tetragonal intermetallic FePtNi6 in No. 123 by LAK → net magnetization 1.01 μ_B/atom
monoclinic intermetallic RuCo in No. 12 by PBEsol → net magnetization 0.48 μ_B/atom
monoclinic intermetallic Fe7Co5Ni2 in No. 10 by r2SCAN → net magnetization 2.22 μ_B/atom
trigonal intermetallic CoCu in No. 156, (0001) biaxial strain, ε∥ = +1.5%, ε⊥ = 0 by WC → net magnetization 0.80 μ_B/atom
HfVO4 in Pmc21 by LDA → net magnetization 0.14 μ_B/atom
orthorhombic cesium potassium iron oxide CsK2Fe2O4 in No. 63 by r2SCAN → net magnetization 0.78 μ_B/atom
high-temperature hexagonal CsCuCl3, pressure: 3 GPa by PBEsol → net magnetization 0.00 μ_B/atom
tetragonal intermetallic RuFe2Pd in No. 123, pressure: 4 GPa by PBE (remark: doubtful) → net magnetization 0.00 μ_B/atom
tetragonal intermetallic Co2CuAl in No. 123 by PBE → net magnetization 0.31 μ_B/atom
rhombohedral Mn2AsBr in No. 160 by r²SCAN+rVV10 → net magnetization 0.00 μ_B/atom
tetragonal intermetallic FePt2Ni3 in No. 123, under biaxial strain of -1% in the (001) plane by PBEsol → net magnetization 0.85 μ_B/atom
trigonal V2Pt2SSe7 in No. 156 by optB86b-vdW → net magnetization 0.21 μ_B/atom
hexagonal Eu3PBi in No. 187 by r2SCAN → net magnetization 4.20 μ_B/atom
cubic strontium manganese cobalt oxide Sr2MnCoO6 in No. 225, [110] axis strained uniaxially by -0.8% by PBE → net magnetization 0.57 μ_B/atom
cubic rubidium magnesium cobalt fluoride Rb4MgCo3F12 in No. 229 by PBE+U → net magnetization 0.15 μ_B/atom
MgNiSiO4 in Pnma by PBE+U → net magnetization 0.00 μ_B/atom
LiFeSbO4 in Pnma by rSCAN (remark: not the ground state) → net magnetization 0.60 μ_B/atom
copper nickel oxide CuNiO4, freestanding sheet by r2SCAN → net magnetization 0.17 μ_B/atom
orthorhombic chromium niobium selenide CrNbSe4 in No. 65 by PBE → net magnetization 0.45 μ_B/atom
rhombohedral cobalt nickel oxide CoNiO3 in No. 148 by PBE → net magnetization 0.20 μ_B/atom
orthorhombic Gd2S2Se in No. 62 by PBE+U → net magnetization 0.00 μ_B/atom
hexagonal manganese nitride MnN in No. 186 by r2SCAN → net magnetization 1.07 μ_B/atom
VO2 in I4/mmm, +1% biaxial strain in the (100) plane by PBEsol → net magnetization 0.32 μ_B/atom
trigonal KFeSe2O8 in No. 150 by PBE+U → net magnetization 0.42 μ_B/atom